First-principles data

crystal & space group & case & theory & result \\
\hline
CdHfO$_3$ & R3c, No. 161 & - & r²SCAN & shear modulus G 80 GPa; Young modulus 210 GPa \\
Ca$_2$Cd$_2$P$_2$Se & R$\bar{3}$m, No. 166 & - & HSE & computed band gap 2.1 eV \\
SnGe3(SeO3)8 & R-3 & As on Se's site & derived from HSE06, and from the study of a defect (r2SCAN+rVV10, against HSE06's band edges, with one trapped carrier's self-interaction removed) & distance from the dopant's acceptor transition level to the nearer of the VBM and CBM 2.52 eV \\
Zr$_2$O(AsO$_4$)$_2$ & Cmce, No. 64 & - & r²SCAN & net magnetization 0.0 Bohr magnetons per atom \\